With DSH, we obtain for PbRb$_{2}$Se$_{2}$O$_{8}$ in R$\bar{3}$m a computed direct band gap of 7.506 eV.
Calculations on CoRu$_{2}$Si in F$\bar{4}$3m with HSE06 yield a DOS near E$_{F}$ (about ±0.2 eV) of 0.266 states/eV per atom, a spin polarization near E$_{F}$ of 38.53 % and a highest spin magnetic moment among all atomic sites of 2.103 Bohr magnetons.